Within DD-RSH-CAM, Mg on Ti's site in rhombohedral BaTiO3 [R3m] (remark: this charge state isn't settled) is found to have a minimum Mg–O interatomic distance in charge state +2 of 1.94 angstrom and a magnesium displacement from the lattice site in the +2 charge state of 0.35 angstrom.